First-principles data

HfZrPd2 (Pmc21) by r²SCAN → minimum zirconium–palladium bond distance d_min 2.76 Å, minimum hafnium–palladium bond distance d_min 2.79 Å
Zr2TiNi4As4 (Pm, #6) by r²SCAN → minimum nickel–arsenic bond distance d_min 2.36 Å, minimum titanium–arsenic bond distance d_min 2.50 Å, minimum zirconium–nickel bond distance d_min 2.72 Å